First-principles data

1. a-InZnO (In:Zn = 5:1), In atom (bonded to 5 O; 3.18 Å from the defect) at interstitial H (charge -1; as H on metal; nearest metals In at 1.9 Å, In at 1.9 Å, In at 3.2 Å, In at 3.2 Å and In at 3.5 Å): LAK on r2SCAN geometries (remark: such values missed their lab check, which had only other elements; a learned potential made the glass; usually not the lowest form at this charge; includes a lasting rearrangement of the glass) ¹¹⁵In C_Q 190 MHz
2. a-InGaO (In:Ga = 2:1), In atom (bonded to 7 O; 2.85 Å from the defect) at interstitial H (charge +1; as a hydroxyl; nearest metals In at 2.5 Å, In at 2.5 Å, In at 2.6 Å, In at 2.9 Å and Ga at 3.0 Å): LAK on r2SCAN geometries (remark: such values missed their lab check, which had only other elements; a learned potential made the glass) ¹¹⁵In C_Q -160 MHz